Q: What does DFT-PBE give for monoclinic Sr3Mn2P2As2 [C2/c]?
A: The net magnetic moment is 0.00 μB/atom.

Task: estimate the DFT-PBEsol result for tetragonal LaMn4Al8 [I4/mmm] (ε_biax = -1.5% in the (001) plane).
Answer: net magnetic moment 0.63 μB/atom

Q: What does RPBE give for rhombohedral Sc2CoFeO6 [R3]?
A: The net magnetic moment is 0.10 μB/atom.

Q: What does revPBE give for monoclinic MoCr3O8 [P2/m]?
A: The net magnetic moment is 0.59 μB/atom.

Task: estimate the DFT-PBEsol result for trigonal Co2Cu [P-3m1] ((0001)-plane biaxial strain: +2%, cell clamped out of plane).
Answer: net magnetic moment 1.07 μB/atom

Q: What does DFT-PBEsol give for grattarolaite (Fe3PO7) [R3m] (-2.25% biaxial strain in the (0001) plane, other dimensions held) (remark: not the ground state)?
A: The net magnetic moment is 1.36 μB/atom.

Task: estimate the DFT (LDA) result for MgCd2Mn3Te6 [P4/mmm] (at 3 GPa).
Answer: net magnetic moment 1.12 μB/atom

Q: What does PBE+U give for orthorhombic MgV2O5 [Cmcm]?
A: The net magnetic moment is 0.00 μB/atom.